DFT results

Q: What does r2SCAN meta-GGA give for interstitial carbon close to the interface of SiO₂ with the (11̄00) face of 4H-SiC (6.2 Å from interface 2 inside 4H-SiC, 1 C + 2 Si bonds in charge state +2, 4 Si bonds in charge state -2) (remark: one site in one model; the defect moves or rebonds away from this site; its depth differs with its charge; the same calculation in HSE06 missed its lab check)?
A: The thermodynamic transition level ε(-1/-2) relative to the 4H-SiC valence band maximum is 2.51 eV.